half-Heusler ZrPdSn / MS1 / formation energy per atom: -0.96 eV per atom
CdAl4P4Te (R3m), -2% uniaxial strain along [11-20] / DFT-PBEsol (remark: without LO-TO splitting) / maximum zone-center phonon frequency (no LO-TO splitting): 438 1/cm
Pb4CdSTe4 (R-3m), +3% uniaxial strain along [1-100], other dimensions held / r²SCAN0+SOC / calculated band-gap energy: 1.14 eV
trigonal In2AlN3 (P-3m1) / DFT-r2SCAN / a: 3.150 angstrom / lattice parameter c: 7.807 angstrom / volumetric mass density: 7.390 g/cm^3 / ⟨d_NN⟩: 2.204 angstrom / shortest N nearest-neighbour distance: 2.125 angstrom / longest N–X distance (X = first-shell neighbor): 2.311 angstrom
ordered chalcopyrite zinc tin phosphide, biaxially strained by +1.6% in the (100) plane / DFT-PBEsol (remark: without LO-TO splitting) / maximum zone-center phonon frequency (no LO-TO splitting): 342 1/cm
cubic ZrRuRhGa (F-43m), applied [110]–[001] shear of +1.12% / DFT-PBEsol (remark: without LO-TO splitting) / maximum zone-center phonon frequency (no LO-TO splitting): 217 1/cm
trigonal Al6As5Sb (P3m1), biaxially strained by -3% in the (0001) plane / DFT-r2SCAN / E(ε) − E(0): 22.99 meV/atom / avg. in-plane stress (+ = tension): -5.348 GPa
orthorhombic Ti2SiGe (Amm2) / PET-OMAD-S (machine-learned potential) / volume per atom: 15.1 Å3/atom
wurtzite boron phosphide / DFT-r2SCAN / C44: 145.2 GPa / Poisson's ratio (Hill): 0.116 / isotropic aggregate V_P: 11.66 km/s / isotropic aggregate V_S: 7.681 km/s / Debye temperature derived from elastic moduli: 1105 K [experiment: BP (F-43m): Poisson's ratio = 0.19; BP (sphalerite, F-43m): Debye temperature = 980 K (approximate)]
SrCaAu2Sn2 (P-3m1) / DFT-PBEsol / average DOS within approximately ±0.2 eV of the Fermi level: 0.309 states/eV per atom / G_H: 35.40 GPa / Young's modulus (Voigt–Reuss–Hill average): 88.20 GPa / C11: 145.3 GPa / C12: 53.69 GPa / C13: 23.39 GPa
tetragonal V2IrRh5 (I4/mmm) / DFT (LDA) / average DOS within approximately ±0.4 eV of the Fermi level: 0.748 states/eV per atom
Sc2RhSn (P4/mmm) / DFT-r2SCAN / volume per atom: 19.6 Å3/atom
monoclinic CdMg3S2Te2 (Pm), biaxially strained by +1.5% in the (001) plane / GLLB-SC / calculated lowest direct bandgap: 2.241 eV
triclinic NBrCl (P-1), +2.4% (100) biaxial strain, out-of-plane dimension fixed / r²SCAN+D3(BJ) / frequency of the lowest Γ-point optical mode (negative values denote imaginary frequencies): 22.86 1/cm
cubic IrGe2 (Fm-3m) / DFT (LDA) (remark: doubtful) / average v_F: 7.457 10⁵ m/s
rhombohedral MgVN2 (R-3m) / DFT-HSE06 / formation energy per atom: -0.98 eV per atom